Calculated properties

(0001) face of 4H-SiC with a single OH on every outermost silicon, reaction O-H* + Ru(tmm)(CO)3 → O-Ru(CO)3(tmm·H)* (Ru(tmm)(CO)3 = tricarbonyl(trimethylenemethane)ruthenium), in-plane cell area 0.98 nm²
functional: rev-vdW-DF2//r²SCAN+rVV10
remark: r2SCAN+rVV10 missed its lab check on barriers; on the hexagonally stacked one of this polytype's two terraces
transition-state energy relative to the adsorbed state: 1.94 eV
ETS relative to the separated reactants: 1.55 eV

clean Si(001)-(2×1) with a single substitutional Ge in the top layer, at the nearest equivalent site not directly bonded to the reaction site, reaction SiH3CH3(g) → SiH2CH3* + H* (dissociative adsorption) at the two atoms of one dimer (bare Si and bare Si), in-plane supercell area 2.36 nm²
functional: rev-vdW-DF2//r²SCAN+rVV10
remark: r2SCAN+rVV10 missed its lab check on barriers
forward reaction barrier from the adsorbed state: 0.42 eV
ETS relative to separated reactants: -0.18 eV
Ea,rev: 1.92 eV
overall activation energy, largest rise from any state to a later one: 0.42 eV

amorphous TiO2 with 4.1 OH/nm², reaction BuSH → SBu* + H* (by S-H scission; BuSH = butanethiol), in-plane cell area 1.46 nm²
functional: rev-vdW-DF2//r²SCAN+rVV10
remark: r2SCAN+rVV10 missed its lab check on barriers; one patch of a glass that a learned potential made
transition-state energy relative to the adsorbed state: 0.34 eV
ETS relative to the separated reactants: -0.64 eV

amorphous-phase Al2SiO5, reaction Si-O + H2O → Si-OH + H-O of one molecule with one Si-O bond, typical-bond average, N = 3
functional: r²SCAN+rVV10
remark: barely checked against measurements; a learned potential made the glass; probably about 0.2 eV too low, to judge by coupled cluster on molecules; the search is unsure in glasses with a metal; at some sites the attacked bond doesn't fully break; includes the molecule's move from another atom, where it may react more easily; at some sites a higher saddle may lie on the way
activation energy Ea from the lowest-energy pre-reaction state at the bond: 2.35 eV

amorphous SiO2 of low density, reaction Si-O + H2O → Si-OH + H-O of one molecule with one Si-O bond, at the bond with the lowest transition state found
functional: rev-vdW-DF2 on r²SCAN+rVV10 geometries
remark: barely checked against measurements; the glass is a bond-switching model; probably about 0.2 eV too low, to judge by coupled cluster on molecules
activation energy Ea from the lowest-energy pre-reaction state at the bond: 0.95 eV

amorphous Al2O3 with 7.2 OH/nm², reaction O-H* + HfCp2Me2 → O-Hf(C5H5)Me2* + CpH (HfCp2Me2 = bis(cyclopentadienyl)dimethylhafnium), in-plane cell area 1.11 nm²
functional: rev-vdW-DF2//r²SCAN+rVV10
remark: r2SCAN+rVV10 missed its lab check on barriers; a lower path may exist; includes a surface proton's move; one patch of a glass that a learned potential made; the slab has a lower form
transition-state energy relative to the adsorbed state: 0.76 eV

bare monoclinic HfO2(-111), etch step *HfCl + HCl(g) → *HfCl-Cl + H (on 1 O) (HCl splitting its H-Cl bond; once the site has reacted with 1 HCl), 1.31 nm² cell
functional: HSE06-D3(BJ)//r²SCAN+rVV10
remark: not checked against measurements; a higher saddle may lie on the way; a lower path may exist; the saddle covers only a later part of the step
reaction barrier with respect to the path's starting point: 0.47 eV
transition state energy with respect to the separated reactants: -0.78 eV

Ge(100)-(2×1), with one H on each dimer atom, reaction Ge-H* + SiH3(NiPr2) → Ge-SiH3* + HNiPr2 (ligand exchange on a hydrogen-ended surface), 1.28 nm² cell
functional: rev-vdW-DF2//r²SCAN+rVV10
remark: not checked against measurements
forward reaction barrier from the adsorbed state: 0.46 eV
ETS relative to separated reactants: 0.04 eV
reverse activation energy from the adsorbed products: 0.44 eV
ΔE‡_overall, largest rise from any state to a subsequent one, desorption step included: 0.46 eV

Si0.75Ge0.25(001) 2×1 surface with spectator H adatoms away from the reaction site, its in-plane lattice fixed to that of Si (−1.0% strain), reaction SiH2Cl2(g) → SiH2Cl* + Cl* (dissociative adsorption; SiH2Cl goes to the Ge atom and Cl to the Si atom) at the two atoms of one dimer (bare Si and bare Ge), in-plane supercell area 2.36 nm²
functional: RPBE//r²SCAN+rVV10
remark: r2SCAN+rVV10 missed its lab check on barriers; a barrierless path may exist; one random arrangement of the alloy
forward reaction barrier from the adsorbed state: 0.21 eV
ETS relative to separated reactants: 0.35 eV
Ea,rev: 1.63 eV
overall activation energy, largest rise from any state to a later one: 0.35 eV

bare Ru(0001), reaction MoCl5 → MoCl4* + Cl*, 1.01 nm² cell
functional: r²SCAN+rVV10
remark: this method missed its lab check on barriers
transition-state energy relative to the adsorbed state: 0.14 eV
ETS relative to the separated reactants: -5.82 eV

TiN (100), bare, reaction Mo(cht)(CO)3 → Mo(cht)(CO)2* + CO* (Mo(cht)(CO)3 = tricarbonyl(cycloheptatriene)molybdenum), in-plane cell area 1.16 nm²
functional: rev-vdW-DF2//r²SCAN+rVV10
remark: r2SCAN+rVV10 missed its lab check on barriers; the adsorbed molecule has a nearly broken bond
transition-state energy relative to the adsorbed state: 1.27 eV

Si(100)-(2×1), with one H on each dimer atom, reaction Si-H* + RuCpEt(CO)2 → Si-Et* + RuH(C5H5)(CO)2 (RuCpEt(CO)2 = dicarbonyl(cyclopentadienyl)(ethyl)ruthenium), 1.18 nm² cell
functional: optB88-vdW//r²SCAN+rVV10
remark: r2SCAN+rVV10 missed its lab check on barriers; a lower path may exist
transition-state energy relative to the adsorbed state: 2.05 eV
ETS relative to the separated reactants: 1.37 eV

H-covered Si(001)-2×1, with one P atom just under the site, reaction H* + H* → H2(g) (recombinative desorption) at neighbouring atoms of two dimers in one row (Si-H and Si-H), 2.36 nm² cell
functional: HSE06-D3(BJ)//r²SCAN+rVV10
remark: r2SCAN+rVV10 missed its lab check on barriers; its electronic state is in doubt
activation energy Ea: 1.79 eV
reverse activation energy from the adsorbed products: 0.59 eV

bare W(110), reaction Hacac → acac* + H* (by O-H scission; Hacac = acetylacetone (enol)), 1.13 nm² cell
functional: optB88-vdW//r²SCAN+rVV10
remark: r2SCAN+rVV10 missed its lab check on barriers
transition-state energy relative to the adsorbed state: 0.79 eV
ETS relative to the separated reactants: -1.63 eV

β-Si3N4(0001) with a mixed termination of Si-H at 6.0 nm⁻² and NH at 6.0 nm⁻², reaction Si-H* + HfCl4 → Si-Cl* + HfHCl3, in-plane cell area 1.50 nm²
functional: r²SCAN+rVV10
remark: this method missed its lab check on barriers
transition-state energy relative to the adsorbed state: 1.59 eV
ETS relative to the separated reactants: 0.92 eV

clean Ge(001)-(2×1), reaction SiH4(g) → SiH3* + H* (dissociative adsorption; SiH3 goes to the P atom and H to the Ge atom) at the two atoms of one dimer (bare Ge and bare P), in-plane supercell area 2.56 nm²
functional: r²SCAN+rVV10
remark: this method missed its lab check on barriers
forward reaction barrier from the adsorbed state: 0.52 eV
ETS relative to separated reactants: 0.11 eV
Ea,rev: 1.43 eV
overall activation energy, largest rise from any state to a later one: 0.52 eV